First-principles data

At the GW (G0W0 from r²SCAN) level, CO2 in P42/mnm shows a calculated bandgap of 10.62 eV.
At the WC level, CaMgCu₂Sb₂ in P3̄m1, #164 shows a reflectivity at 589 nm of 52.72 %, a real refractive index (589 nm) of 4.893, an imaginary part of the refractive index at 589 nm of 2.582, a real refractive index (193 nm) of 0.982 and an imaginary part of the refractive index at 193 nm of 2.313.